First-principles data

Task: estimate the the study of a defect in HSE06 (with r²SCAN+rVV10's lattice and size correction) result for a tin-for-aluminum substitution in ordered In$_{0.5}$Al$_{0.5}$P (space group Pna2$_{1}$, No. 33).
Answer: Sn donor level below the conduction band minimum (HSE06) 0.32 eV, defect acceptor charge transition level (CTL) relative to E$_{V}$ from the HSE06 hybrid functional 2.45 eV and distance of the deepest charge transition level from the closer band edge, calculated with HSE06 0.32 eV